{"formula": "a shorted capacitor of tetragonal (P4mm) BaTiO3 (001) between Pt(001) electrodes", "case": "25 cation planes thick, ending in BaO, fcc Pt strained to fit the film, abrupt single-domain model, planes counted from the interface that the polarization points away from", "xc": "r2SCAN+rVV10", "remark": "not checked against measurements", "mean cation Bader charge q_Bader in cation plane 19 [e]": 1.56, "mean cation Bader charge q_Bader in cation plane 20 [e]": 2.28, "mean cation Bader charge q_Bader in cation plane 21 [e]": 1.56, "mean cation Bader charge q_Bader in cation plane 22 [e]": 2.28, "mean cation Bader charge q_Bader in cation plane 23 [e]": 1.57, "mean cation Bader charge q_Bader in cation plane 24 [e]": 2.27}